reaction 3/2 [Cu(Me-amd)]2(g) + 3 [Al(CH3)2Cl]2(g) → Cu3Al(s) + 3 Al(Me-amd)Cl2(g) + 2 Al(CH3)3(g) + 6 CH3(g), Me-amd: N,N'-dimethylacetamidinate by optB88-vdW//rev-vdW-DF2 (remark: this method missed its lab check, putting depositions too far uphill) → electronic reaction energy 8.24 eV, reaction free energy with each gas at 1 bar (200 °C) 2.51 eV, reaction free energy with each gas at 1 bar (300 °C) 1.46 eV, reaction free energy with each gas at 1 bar (400 °C) 0.42 eV